Calculated properties

Ag2HgSiS3Se (space group Cm) by r²SCAN -> mean electron mass 0.18 m_e
ScHfTaO6 (space group P-31c) by GGA-PBEsol -> mean electron mass 1.12 m_e
PAt3 (space group R-3), +1.5% equibiaxial strain in (0001), other strain components zero by rev-vdW-DF2 -> mean electron mass 0.32 m_e
BeMnS2 (space group I-42d), under 1.5 GPa by HSE -> mean electron mass 0.80 m_e
WMoS3Se, sheet, -1% uniaxial strain in its plane, at right angles to a shortest lattice vector by GGA-PBEsol (remark: doubtful) -> mean electron mass 0.48 m_e
BaRa2Sc3Si3H3 (space group R3) by GGA-PBEsol (remark: doubtful: it relaxed to a cell whose proportions differ from the given one's by over 8%) -> mean electron mass 0.44 m_e
B2PN (space group I-42d) by r²SCAN (remark: doubtful) -> mean electron mass 0.37 m_e
ZrS3 (space group P21/m) by r²SCAN+D3(BJ) -> mean electron mass 0.80 m_e
N2O (space group Pnma), under 8 GPa by r²SCAN+D3(BJ) (remark: doubtful) -> mean electron mass 2.88 m_e
SiAsS3 (space group C2/m) by r²SCAN+rVV10 -> mean electron mass 0.70 m_e
Zn2In2S2Se3 (space group P-3m1) by HSE06+D3(BJ) -> mean electron mass 0.14 m_e
AuCl3 (space group P21/c) by DFT-LDA -> mean electron mass 2.39 m_e
C3H9ClSi (space group P21/m), shear strain of +1.8% between the [001] and [010] directions by HSE06+D3 -> mean electron mass 0.55 m_e
C4H10S (space group P1) by HSE06+D3(BJ) -> mean electron mass 0.98 m_e
β-WO3 (space group Pbcn) by HSE (remark: doubtful: the result may have an error that comes from the set-up or the analysis) -> mean electron mass 0.39 m_e; vs observed: WO3 (P21/c): electron mass 0.9 m_e (298 K, approximate value)
ZrS2 (space group P63mc) by SCAN+rVV10 (remark: doubtful: the result may have an error that comes from the set-up or the analysis) -> mean electron mass 0.78 m_e
In4Ga2Se5S (space group P3m1), at 4 GPa by MS-B86bl -> mean electron mass 0.12 m_e
AgAsF4 (space group Pmn21), on the lattice of AgSbF4 by r²SCAN -> mean electron mass 0.72 m_e
Zn2Al2S2Se3 (space group P-3m1) by rev-vdW-DF2 -> mean electron mass 0.28 m_e
MgMnCl6 (space group P312) by GGA-PBEsol -> mean electron mass 1.47 m_e
SiH3Br (space group Cmc21) by HSE06+D3 -> mean electron mass 0.65 m_e
Cs3MoO3H3 (space group R3), ε = +2% along [1-100], all other strain components zero by GGA-PBEsol -> mean electron mass 1.08 m_e
C2H6Br5SeTa (space group Cmc21), ε_biax = +1.6% in the (100) plane by optB88-vdW (remark: doubtful) -> mean electron mass 4.08 m_e
NaBa2Sr2B3N6 (space group Fmmm), on the lattice of NaSr2Pb2B3N6 by rev-vdW-DF2 -> mean electron mass 0.37 m_e